DFT results

## barium europium rhenium oxide Ba2EuReO6 [I4/m, no. 87]
DFT (r2SCAN) results
unsigned quadrupole coupling constant (QCC) of Re: 58.0 MHz
max. NQR freq. (Re): 17.4 MHz

## BaAgInGe2 [I-4m2]
DFT (r2SCAN) results
unsigned quadrupole coupling constant (QCC) of Ge: 39.6 MHz
max. NQR freq. (Ge): 6.47 MHz

## NH3BH3 [Pmn21]
r2SCAN+rVV10 results
unsigned quadrupole coupling constant (QCC) of B: 1.40 MHz
max. NQR freq. (B): 0.702 MHz

## strontium manganese pyrophosphate [P21/c, no. 14]
r2SCAN+U results
unsigned quadrupole coupling constant (QCC) of Mn: 50.8 MHz
max. NQR freq. (Mn): 14.9 MHz